DFT results

- CuRhNbTa [Pmmm]: r2SCAN Fermi-level DOS projected onto Ta 5d orbitals (per eV per Ta atom) 0.82, Fermi-level DOS projected onto Nb 4d orbitals (per eV per Nb atom) 1.04, Fermi-level DOS projected onto Rh 4d orbitals (per eV per Rh atom) 0.52, Fermi-level DOS projected onto Cu 3d orbitals (per eV per Cu atom) 0.17